Simulation summary

We ran LAK on r2SCAN geometries on an O atom (bonded to 3 In and 1 Zn; 3.91 Å from the defect) at interstitial H (charge +1; as a hydroxyl; nearest metals In at 2.5 Å, Ga at 2.7 Å, In at 2.7 Å, In at 2.9 Å and Ga at 2.9 Å) in amorphous In-Ga-Zn-O (In:Ga:Zn = 2:1:2) (remark: such values missed their lab check; a learned potential made the glass) and found that its quadrupole coupling C_Q of ¹⁷O is 3.47 MHz.

We ran LAK on r2SCAN geometries on an O atom (of a hydroxyl; neighbours Ga at 1.87 Å (which has 4 O), Ga at 1.90 Å (4 O); H at 1.000 Å; 1.0 Å from the defect) at interstitial H (charge +1; as a hydroxyl; nearest metals Ga at 2.5 Å, Ga at 2.5 Å, Zn at 2.6 Å, In at 2.9 Å and In at 3.2 Å) in InGaZnO$_4$ (amorphous, low density, 4.75 g/cm³) (remark: such values missed their lab check; a learned potential made the glass; the structure isn't a minimum in HSE06) and found that its quadrupole coupling C_Q of ¹⁷O is 7.00 MHz and its field-gradient asymmetry η is 0.55.

We ran r2SCAN with semicore states on an O atom (bonded to 3 Ga at 1.81 to 1.90 Å) in amorphous Ga-Zn oxide (Ga:Zn = 5:1) (defect-free, quenched sample 1) (remark: such values missed their lab check; a learned potential made the glass) and found that its quadrupole coupling C_Q of ¹⁷O is 5.57 MHz.

When an O atom (bonded to 1 Ga and 2 Zn; 3.02 Å from the defect) at interstitial H (charge +1; as a hydroxyl; nearest metals Zn at 2.3 Å, Ga at 2.4 Å, Zn at 2.6 Å, Zn at 2.8 Å and Ga at 3.1 Å) in amorphous Ga-Zn oxide (Ga:Zn = 2:1) is calculated with r2SCAN (remark: such values missed their lab check; a learned potential made the glass; the sign means little, as η is near 1), the quadrupole coupling C_Q of ¹⁷O is -3.90 MHz and the field-gradient asymmetry η is 1.